DFT results

rev-vdW-DF2 run on reaction Rh(MeCp)(chd)(g) → Rh(s) + cyclo[C(CH2)CHCHCHCH](g) + C6H6(g) + 3/2 H2(g), chd: 1,3-cyclohexadiene (remark: this method missed its lab check, putting depositions too far uphill) finished: ΔEel for the reaction = 1.12 eV, Gibbs reaction energy at 200 °C, all gases at 1 bar each = -0.93 eV, Gibbs reaction energy at 300 °C, all gases at 1 bar each = -1.29 eV, Gibbs reaction energy at 400 °C, all gases at 1 bar each = -1.64 eV